r2SCAN predicts that LaRuPH (space group P4/nmm) has a formation energy from the elements of -1.1 eV/atom. PBE predicts that GdAu4In3 (space group Im-3m) has a net magnetic moment μ of 0.9 μB per atom. r2SCAN+U gives corundum (Al2O3) a calculated density of 3.99 g/cc. In experiments on it, the density is 3.98 g/cm³ (corundum). r2SCAN predicts that TlOs(SO4)2 (space group C2/m) has a site magnetic moment (max.) of 0.53 Bohr magnetons, a saturation magnetic polarisation J_s of 0.00 T and an energy change from FM to the most stable non-FM ordering of -19 meV per magnetic atom. r2SCAN gives TaMnCo2 (space group Fm-3m) a formation energy from the elements of -0.3 eV/atom. PBE gives K5Mn6Sb4As2 (space group I4/mmm) a net magnetic moment μ of 0.0 μB per atom. r2SCAN predicts that CaGeB2O6 (space group C2/c) has a calculated energy band gap of 4.6 eV. r2SCAN gives Re2RhAl2 (space group I4/mmm) (no spin) a B_0 of 253 GPa.